Computed values

CaMg<sub>5</sub>Sn<sub>6</sub>, slab cut parallel to the (010) plane, about 14 Å thick ({110} on the underlying tetragonal axes), with Ag for the outermost Mg by DFT-PBEsol (remark: doubtful) => density of states within about 0.2 eV of the Fermi level 0.428 states/eV per atom
Pd5AgZn4 (P4/mmm) by hybrid DFT (HSE06) => density of states within about 0.2 eV of the Fermi level 0.210 states/eV per atom